At the LAK on r²SCAN geometries level, an O atom (bonded to 1 Ga and 2 Zn; 3.11 Å from the defect) at an O vacancy holding one H (charge +1; as H on metal; the missing O was bonded to 1 In, 2 Ga and 1 Zn; nearest metals Ga at 2.0 Å, Ga at 2.0 Å, Zn at 2.1 Å, In at 2.4 Å and Zn at 3.7 Å) in amorphous InGaZnO₄ with a low mass density of 5.24 g cm⁻³ (remark: such values missed their lab check; a learned potential made the glass; the structure isn't a minimum in HSE06) shows a C_Q(¹⁷O) of 3.99 MHz.